Simulation summary

YMn2Co2 (space group I4/mmm, no. 139) by GGA-PBEsol (remark: not the ground state) -> density of states within about 0.2 eV of the Fermi level 1.346 states/eV per atom, spin polarisation near the Fermi level 49.18 %, largest spin moment on one atom 2.156 μB